Computed values

Crystal  Symmetry  Case  Theory  Remark  Surface energy [J/m2]
RbSb  P21/c, #14  (010) surface plane, 7.2 Å slab  WC  doubtful: it includes the strain energy of another functional's geometry  0.33
GeTi2  I4/mcm, #140  (101) surface plane, 15.6 Å slab  WC  doubtful: it includes the strain energy of another functional's geometry  2.03
CdCl6CsSc  P312, #149  (11-20) surface plane, 6.7 Å slab  hybrid DFT (HSE06)  -  0.13
Ge2Si2Ti5W  Cmmm, #65  (010) surface plane, 8.7 Å slab  DFT-PBEsol  -  1.46
AuCoS2  R-3m  (11-20) surface, 10.0 Å film  DFT (r2SCAN)  -  0.87
Ni2Ti13  P-1, #2  (110) surface plane, 8.3 Å slab  vdW-DF2  doubtful: it includes the strain energy of another functional's geometry  1.75
N3Sc2Zr2  C2/m, #12  (001) surface plane, 10.9 Å slab  HISS+SOC  doubtful: it includes the strain energy of another functional's geometry  2.15
Ba3Ga2Pd2  Immm, #71  (100) surface plane, 8.7 Å slab  WC  doubtful: it includes the strain energy of another functional's geometry  0.77